DFT results

rhombohedral CaGePdSn [R3m]; AM05; density of states within about 0.2 eV of the Fermi level 0.422 states/eV per atom; mean Fermi velocity 5.468 10⁵ m/s
tetragonal GeNi9Sb2 [P4/mmm]; DFT (PBEsol); elastic constant C33 288.6 GPa; elastic constant C44 91.35 GPa; Poisson's ratio (Hill average) 0.322; longitudinal speed of sound in a polycrystal 5.620 km/s; transverse speed of sound in a polycrystal 2.881 km/s; elastic Debye temperature 420.2 K
rhombohedral CMgTi2 [R-3m], [11-20]–[0001] shear strain: +3.6%; r2SCAN meta-GGA; calculated band gap 0.00 eV
monoclinic GeO4Ti [P21/c]; r2SCAN meta-GGA; hole mass (harmonic mean over directions) 1.650 m_e
trigonal BaLi2P2Sr [P-3m1]; DFT (PBEsol); electron effective mass 0.45 electron masses
Lu3TiSn2N2 [P3m1]; HSE06 hybrid DFT; formation energy -1.14 eV per atom
delta′-NbN [P63/mmc], +1.5% uniaxial strain along [11-20]; r2SCAN meta-GGA; mean transverse strain -0.364 %
tetragonal O2Zr, [001]–[110] shear strain: +0.75%; r2SCAN meta-GGA; calculated band gap 4.57 eV; vs experiment: unstrained O2Zr (tetragonal, P42/nmc): band gap 5.8 eV
tetragonal AgAl5Cu4 [P4/mmm]; HSE06 hybrid DFT; volume 14.1 Å³ per atom
trigonal HgMgTe6Zn4 [P3m1]; DD-r2SCANH; calculated smallest direct gap 1.458 eV
tetragonal AgAsPbS4 [I-4]; HSE06 hybrid DFT; density 4.127 g/cm³; mean distance to the nearest neighbour 2.327 Å; lattice constant a 6.631 Å; lattice constant c 9.484 Å; mean distance from the Pb site to its 4 nearest neighbours 2.885 Å
WNi4 [I4/m]; DFT-LDA; formation energy -0.15 eV per atom
rhombohedral Al2MgO6Si [R-3]; optB88-vdW; calculated band gap 5.92 eV
hexagonal C7HoNi4Sr [P63mc]; DFT (PBE); formation energy 0.54 eV per atom
ZnSnS3 [R-3]; DFT-LDA; hole mass (harmonic mean over directions) 0.505 m_e
tetragonal F8GdLi2Yb [I-4]; PBEsol+SOC (remark: 4f moments left out); magnetic moment 0.58 μB per atom
orthorhombic C4OSn5 [Immm], +1.5% isotropic strain within the (001) plane; r2SCAN meta-GGA; volume 14.2 Å³ per atom
monoclinic Ge4Se3Sn2Te3 [C2/m]; HSE06 hybrid DFT; calculated smallest direct gap 0.450 eV
tetragonal Pt9RuW2 [P4/mmm]; r2SCAN meta-GGA; bulk modulus 287 GPa
W4Mo3 [R-3m]; SevenNet-0 (machine-learned potential); volume 16.1 Å³ per atom
BaSrPb2Te4 [P2/m]; MS2; calculated band gap 1.70 eV
Y2AsP [P4/mmm]; SevenNet-0 (machine-learned potential); volume 24.0 Å³ per atom
tetragonal Fe2Se4Sr [I4/m]; PBEsol+SOC; density of states within about 0.2 eV of the Fermi level 0.710 states/eV per atom; largest spin moment on one atom 0.445 μB; largest orbital moment on one atom, in size 0.046 μB
Cs2NbVS4 [P-6m2]; SevenNet-0 (machine-learned potential); bulk modulus 56 GPa